First-principles data

formula & space group & system & theory & electron effective mass [m0] \\
\hline
F6PbPd & #166 & - & DFT (PBEsol) & 0.64 \\
C6Cl2N4S2 & P21/c & at 2 GPa & r2SCAN+D3(BJ)-ATM & 1.49 \\